According to DFT-PBEsol, a (11-20) slab of HfWN2 (hafnium tungsten nitride) (space group P-6m2, #187) (5.8 Å film) has a density of electronic states g(E) within roughly 0.2 eV on either side of the Fermi level of 0.600 states/eV per atom.

According to DFT-PBEsol, a substitutional C impurity at the N site (C_{N}) (next to 2 Ge and 2 Hf) in Hf3Ge3N8 (space group Imm2, #44) (3.12% C) has a total spin magnetic moment of the cell of 1 Bohr magnetons and a maximum site-projected spin moment of 0.326 Bohr magnetons.

At the DFT-r2SCAN level, AgCuSn intermetallic (space group I4/mmm, #139) shows a V/N of 18.4 Å³/atom.

According to DFT-PBE, the (11-20) surface of GaAlP2 (space group P3m1) (5.8 Å film) has a surface energy per unit area of 0.79 J m-2.

At the DFT-r2SCAN level, a substitutional Y impurity at the Hf site (Y_{Hf}) (site 1 of 2) in ordered Hf0.75Zr0.25O2 (space group Amm2, #38) (1 in 6) shows a length of lattice vector a of 3.572 Å, a lattice parameter b of 7.409 Å, a length of lattice vector c of 10.44 Å, an average of the 4 shortest interatomic distances from the doping site of 2.280 Å and a volume change per atom of 3.243 %.

According to DFT-PBEsol, the (010) surface of AlGa2As3 (space group Cmc21) (6.9 Å film) has an electron affinity of 3.91 eV.

According to DFT-r2SCAN, a (100) slab of LaZnSbO (space group P4/nmm, #129) (8.4 Å film) has an average nearest-neighbour interatomic distance of 2.457 Å, a slab thickness d between the centres of the outermost atoms of 6.778 Å and a minimum distance between any two atoms of 2.225 Å.

According to SevenNet-l3i5 (machine-learned potential), ZnCdMn4S8 (zinc cadmium manganese sulfide) (space group F-43m, #216) has an elastic Debye temperature θ_D of 258.9 K.

At the DFT-PBE level, a substitutional Cu impurity at the Fe site (Cu_{Fe}) in FePt2Ni intermetallic (space group P4/mmm, #123) (25% Cu) shows a density of electronic states g(E) within roughly 0.4 eV on either side of the Fermi level of 0.863 states/eV per atom, a spin polarisation of the electronic states near the Fermi level of -34.82 %, a total spin magnetic moment of the cell of 15.24 Bohr magnetons and a maximum site-projected spin moment of 3.139 Bohr magnetons.

At the DFT-r2SCAN level, InGaO3 (indium gallium oxide) (space group Cm, #8) (remark: doubtful: it includes the strain energy of another functional's geometry) shows an E_form of -1.88 eV per atom.

According to DFT-r2SCAN, a neutral In-on-Al antisite (site 2 of 2) in In2AlN3 (space group P3m1) (36-atom cell, from the pure elements) has a formation energy E_f of 2.26 eV.

At the DFT-PBE level, a (110) slab of antifluorite Li2Se (12.8 Å film) shows a surface energy per unit area of 0.43 J m-2.